Simulation summary

With PBEsol ΔSCF on r²SCAN+rVV10 geometries, we obtain for an O atom (in C6MoO5; bonded to C; one of 5 alike) of reacted Mo(CO)6 (split into C6MoO5 (on Al) and O (on Al)) on adsorbate-free Al(111) (adsorbate coverage of 0.91 per nm²) (remark: its lab check passed, but had no case like this; other products may be lower) a core-level O 1s binding energy (from the Fermi level, calibrated to one measured line) of 532.80 eV.
With PBEsol on HSE06 geometries, we obtain for Zr on In's site next to a vacancy of In in bixbyite In2O3 (Ia-3) (charge -1, spin 1/2, on the In site with 6 O at a mean 2.18 Å and the In site with 6 O at a mean 2.19 Å, about C1 symmetry, nucleus: O with 4 In at 2.14 to 2.27 Å, 2.67 Å from the atom with the most spin) (remark: this charge is never the stable one) an isotropic ¹⁷O hyperfine coupling a of -0.71 MHz, an axial ¹⁷O hyperfine coupling b (A∥ = a + 2b) of -10.5 MHz, a quadrupole coupling eQVzz/h of ¹⁷O of 1.76 MHz and a net spin on the atom (in its Voronoi cell) of 0.062 electrons.
With r²SCAN-D4//ωB97X-D3(BJ), we obtain for the gas-phase ligand-exchange reaction SnH2Cl2 + SiH4 → SnH3Cl + SiH3Cl (remark: not checked against measurements) a reaction enthalpy at 298 K of -1.3 kJ/mol.
Calculations on a Nb-for-Ge substitution (NbGe) in orthorhombic germanium selenide (atoms exchanged with reservoirs of the pure elements) with rev-vdW-DF2 with HSE06 band edges (remark: not checked against measurements) yield a formation energy with Fermi level in mid gap of 0.90 eV and a most stable charge with Fermi level in mid gap of 1 e.
Calculations on Zn(C2H5)2 adsorbed on Ir(111) precovered with 4.8 C2H5 per nm² (1.03 nm² cell) with rev-vdW-DF2 (remark: this method missed its lab check on clean surfaces; it may split as it lands; an adsorbed state may be short-lived) yield a change in adsorption energy from the clean surface (positive if weaker) of 1.25 eV.
With r²SCAN ΔSCF, we obtain for a Zn atom (with a share of the trapped electrons; neighbours O at 1.89, 1.98 and 2.27 Å; nearest metal Ga at 2.33 Å; 1.76 Å from the defect) at an O vacancy with one H 3.9 Å away (charge -1; as H on metal; the missing O was bonded to 2 In and 1 Zn; the metals nearest to the vacant site are Ga at 1.1 Å, Zn at 1.8 Å, Zn at 2.0 Å, In at 3.3 Å and Zn at 3.4 Å) in amorphous multicomponent oxide with In, Ga and Zn cations in a mole ratio of 3:1:1 (remark: not checked against measurements; a learned potential made the glass; it may ionize in a larger cell; metals trap two of the electrons, and in HSE06 such forms are almost never as stable as charge +1; without the cell's charged background, about 0.2 eV higher per unit of positive charge) a core-level Zn 2p binding-energy shift (relative to its element's mean in the defect-free film) of -0.07 eV.
Calculations on the reaction MoBr2* → MoBr* + Br* on Mo/Si-terminated tetragonal MoSi2(110) with harmonic transition-state theory on optB88-vdW//rev-vdW-DF2 (remark: the same calculation in rev-vdW-DF2 missed its lab check on barriers) yield a log10 of the forward rate constant in s⁻¹ (200 °C) of 1.8, a log10 of the forward rate constant in s⁻¹ (300 °C) of 3.8, a log10 of the forward rate constant in s⁻¹ (400 °C) of 5.1 and a log10 of the backward rate constant in s⁻¹ (300 °C, per site at unit coverages) of 8.1.
With rev-vdW-DF2, we obtain for an ordered monolayer of the carboxylic acid C13H10O2 (R-COOH → RCOO* + ½ H2, R = biphenyl-4-yl) on bare Pt(111) (5 molecules per nm², 2 per cell) (remark: not checked against measurements) a reaction energy per molecule (from the uncoated surface and the gas, negative if favourable) of -0.89 eV, a reaction energy per area (from the uncoated surface and the gas, negative if favourable) of -4.5 eV/nm² and a work function of the uncoated surface of 5.99 eV.